crystal & space group & case & theory & remark & result \\
\hline
amorphous InGaZnO4 & - & O atom (bonded to 2 In and 1 Zn; to 2 In, 1 Ga and 1 Zn without the defect; 2.51 Å from the defect) at an O vacancy (charge +2; the missing O was bonded to 2 In and 2 Ga; nearest metals Ga at 2.2 Å, In at 2.3 Å, Ga at 2.3 Å, In at 2.7 Å and Zn at 3.0 Å) & HSE06 on r2SCAN geometries & such values missed their lab check; a learned potential made the glass; includes a lasting rearrangement of the glass & ¹⁷O quadrupole coupling C_Q (eQV_zz/h) 5.38 MHz \\
gas-phase ion-pair formation e⁻ + GaMe3(NHMe2) → GaMe3⁻ + HNMe2⁺ + e⁻ & - & - & r2SCAN-D4//ωB97X-D3(BJ) & not checked against measurements & 0 K thermochemical limit for the reaction 8.86 eV \\
bare Cu(111) slab & - & MoO2Cl2 adsorbed on a full inhibitor layer of ethanol (bound by EtOH → C2H5O* + ½ H2; 4.7 per nm²), slab cell with a surface area of 1.48 nm² & r2SCAN+rVV10 & not checked against measurements; the inhibitors move aside, over an unknown barrier & E_ads of the molecule (negative = bound) -2.03 eV \\
SrTiO3 (perovskite, 4 f.u. cell, 3 Ba in place of Sr) & - & lowest arrangement found, (111) film clamped to the lattice of SrRuO3, space group Pm, pseudocubic axes a ≤ b ≤ c, single domain at 0 K and fixed strain & r2SCAN+rVV10 with PBEsol's Born charges and ε∞ & this method missed its lab check; for one orientation of the dopants; the cell is polar, so this may be a frozen ferroelectric's response; omits the quantum motion that keeps real SrTiO3 non-polar & ΔD/(ε0 ΔE) normal to the film between E = ±1 MV/cm 72.3; P_ind normal to the film (E = 1 MV/cm, stiffer sense) 4.76 μC/cm2; electrostatic energy density stored at 1 MV/cm in the dielectrically stiffer direction along the film normal 2.25 J/cm³ \\
gas-phase ion-pair formation e⁻ + S(OH)(OEt) → S(OEt)⁺ + OH⁻ + e⁻ & - & - & r2SCAN-D4//ωB97X-D3(BJ) & not checked against measurements & 0 K thermochemical limit for the reaction 9.89 eV \\
cobalt monosilicide & P2_13 & interstitial sulfur (S(i)) & r²SCAN & a host atom left its site as it relaxed & defect relaxation volume (216-site supercell) 23.2 Å^3; nearest defect atom–Co distance 1.94 Å; Bader net charge of the sulfur atom forming the defect -1.40 e \\
bare Ru(0001) slab & - & full inhibitor layer of benzotriazole (bound by benzotriazole → C6H5N3*), 1.57 nm² slab cell, inhibitor loading 1.9 molecules/nm² & RPBE//r2SCAN+rVV10 & r2SCAN+rVV10 missed its lab check on layers' densities and losses & average reaction energy per molecule -1.05 eV; reaction energy for reinstating the most weakly bound molecule in the layer -0.46 eV \\
Si-H cleavage by OH⁻(aq) in SiF3-H & - & 3 additional explicit water molecules, 1 M etchant, associative mechanism & ωB97M-V/SMD//B3LYP-D4 & this method missed its lab check & overall free-energy barrier ΔG‡ (25 °C, largest climb from the reactants or any earlier minimum) 97.7 kJ/mol; log10 of the Eyring rate constant per bond (s⁻¹) at 25 °C and 1 M etchant -4.3 \\
beta-silicon nitride & - & vacancy–carbon defect pair (VN–CN), charge -1, spin 1/2, on the N site with 3 Si at a mean 1.73 Å and the N site with 3 Si at a mean 1.74 Å, about Cs symmetry, nucleus: N with 3 Si at 1.72 to 1.77 Å, 1.77 Å from the atom with the most spin & r2SCAN on HSE06 geometries & in a test radical the isotropic part was over 25% off the all-electron value & isotropic ¹⁴N hfcc 34.6 MHz; dipolar hyperfine coupling T of ¹⁴N (A∥ = A_iso + 2T) 3.87 MHz \\
CH3CHCH(a) → CH3CCH(a) + H(a) on the Mo(110) facet & - & - & rev-vdW-DF2 & not checked against measurements & energy change of the surface reaction, each species adsorbed on its own -1.19 eV \\
gas-phase ion-pair formation e⁻ + Zn(dmae) → Zn⁺ + dmae⁻ + e⁻ & - & dmae: 2-dimethylaminoethoxo & PBE0-D3(BJ)//ωB97X-D3(BJ) & not checked against measurements & 0 K thermochemical limit for the reaction 9.27 eV \\
amorphous oxide with a metal composition of In:Ga:Zn = 1:1:2 & - & Ga atom (bonded to 4 O at 1.82 to 1.91 Å), defect-free, melt-quenched sample 5 & HSE06 on r2SCAN geometries & such values missed their lab check; a learned potential made the glass & ⁷¹Ga QCC (C_Q) 18.3 MHz \\
the gas-phase dissociation PhNHMe → Ph + NHMe & - & parent molecule: N-methylaniline & B2GP-PLYP-D3(BJ)//ωB97X-D3(BJ) & not checked against measurements & bond strength (BDE, 0 K) 4.27 eV \\
atomic Cl adsorbed on Ni(111) & - & - & optB88-vdW//rev-vdW-DF2 & the same calculation in rev-vdW-DF2 missed its lab check on binding energies & Gibbs adsorption energy within the harmonic approximation at 200 °C and 10 Pa -2.58 eV; Gibbs adsorption energy within the harmonic approximation at 300 °C and 10 Pa -2.37 eV; Gibbs adsorption energy within the harmonic approximation at 400 °C and 10 Pa -2.17 eV \\
protolytic cleavage of a ligand from TiF4 by (CH3)2NNH2 yielding Ti(CH3N(CH3)NH)F3 and HF in the gas phase & - & - & transition-state theory with Eckart tunneling on ωB97M-V//ωB97X-D3(BJ) & this method missed its lab check on rates & log10 per-collision reaction probability (HPL, 100 °C) -9.2; log10 per-collision reaction probability (HPL, 200 °C) -8.4; log10 per-collision reaction probability (HPL, 300 °C) -7.9; log10 per-collision reaction probability (HPL, 400 °C) -7.5 \\
monoclinic gallium oxide & - & chromium dopant on a gallium site (CrGa), Ga site with 4 O ligands, mean bond length 1.84 Å, net spin moment 1 μB when the charge is +2 and 2 μB when it is +1, metastable geometry at charge +1 & DD-r2SCAN + one-dimensional multiphonon theory with HSE06 coupling & the host also self-traps holes; from an extrapolated curve; the repulsion is overstated; such values missed their lab check badly, and real capture can be far faster & hole-capture cross section of the +1 charge state at 300 K, direct multiphonon process 3.4e-21 cm² \\
a (001) superlattice of rutile TiO2 and SnO2 & - & 2 and 2 cation planes in turn, stress-free, space group P-421m, the ideal rutile cell's axes a ≤ b & PBEsol on r2SCAN+rVV10 geometries & not checked against measurements & mean Born dynamical charge of oxygen in the a direction -2.64 e; average Z*bb(O) -2.64 e; mean O Born charge Z* parallel to the c axis -2.93 e \\
Zr–Hg pair (neutral atoms, isolated) & - & lowest electronic state found, relative to the separated-atom limit & scalar-relativistic r2SCAN & not checked against measurements & V(r = 0.35 Å) 10759.5 eV; V(r = 0.4 Å) 7409.9 eV; V(r = 0.45 Å) 5185.5 eV; V(r = 0.5 Å) 3690.3 eV; V(r = 0.6 Å) 2014.9 eV; V(r = 0.7 Å) 1179.3 eV \\
O⁻ formation via the gas-phase ion-pair process TeO + e → O⁻ + Te⁺ + e & - & - & B2GP-PLYP-D3(BJ)//ωB97X-D3(BJ) & not checked against measurements & 0 K thermochemical limit for the reaction 11.24 eV \\
tungstenite (tungsten disulfide) & P6_3/mmc & tantalum dopant on a tungsten site (TaW), each chemical potential set to the energy per atom of the pure element & HSE06 & a hybrid suits this metal reservoir poorly; not checked against measurements & formation energy ΔEf with the Fermi level at the center of the bandgap -1.55 eV; preferred defect charge q with the electron chemical potential at mid-gap -1 e; formation energy in the 0 charge state with the Fermi level at the valence band maximum -0.89 eV; formation energy in the -1 charge state with the Fermi level at the valence band maximum -0.76 eV \\
reaction Ti(HN(CH3)2)N* → TiN* + HN(CH3)2* on N/Ti-terminated TiN(100) & - & - & rev-vdW-DF2 & this method missed its lab check & activation energy from the adsorbed reactant 0.75 eV \\
Si–Si bond scission by NH2O⁻ in water for the silicon model cluster SiH(SiH3)2–SiH3 & - & 3 additional explicit water molecules, 1 M etchant, associative mechanism & r2SCAN-D4/SMD//B3LYP-D4 & this method missed its lab check & Gibbs energy change ΔG for forming the prereaction complex from the separated reactants at 25 °C 25.7 kJ/mol; Gibbs free energy of the first transition state (Si-O bond formation) relative to the separated reactants at 25 °C 29.4 kJ/mol; Gibbs free energy of the first intermediate (adduct) relative to the separated reactants at 25 °C 13.3 kJ/mol; Gibbs energy of the 2nd intermediate with respect to the infinitely separated reactants at 25 °C (bond ruptured, new group attached to the centre) 63.5 kJ/mol; Gibbs energy at 25 °C of the third activated complex (formation of the Si–O bond and transfer of hydrogen) taking the separated reactants as zero 71.7 kJ/mol; ΔG of the product complex vs. separated reactants (25 °C) -39.7 kJ/mol \\
amorphous oxide with a metal composition of In:Ga:Zn = 1:3:2 & - & In atom (neighbours O at 2.08, 2.17, 2.21, 2.23, 2.28 and 2.37 Å; nearest metal Zn at 3.11 Å; 6.29 Å from the defect) at an O vacancy holding one H (charge 0; as H on metal; the missing O was bonded to 3 Ga; nearest metals Ga at 1.9 Å, Ga at 1.9 Å, Ga at 2.5 Å, Ga at 3.3 Å and Ga at 3.3 Å) & HSE06 on r2SCAN geometries & not checked against measurements; a learned potential made the glass; this method's Ga and In couplings were 30 to 70% too small in two measured radicals; the isotropic part lacks core polarization; this form is never the stable one in HSE06 & ¹¹⁵In hyperfine tensor average (Axx + Ayy + Azz)/3 44.2 MHz; smallest-magnitude eigenvalue of the In-115 hyperfine matrix 43.4 MHz; middle eigenvalue of the In-115 hyperfine matrix (ordered by magnitude) 43.9 MHz; largest-magnitude principal value of the ¹¹⁵In hyperfine tensor 45.4 MHz \\
gas-phase dissociation SeCl(OiPr)⁺ → SeCl + OiPr⁺ (rearranged) & - & - & ωB97M-V//ωB97X-D3(BJ) & not checked against measurements; the ion is at best metastable & D(0 K) -0.52 eV \\